HfTaO4 (P-4m2) by DFT-PBE => lowest q = 0 optical phonon frequency ν_opt (minus sign if imaginary) -128.4 cm-1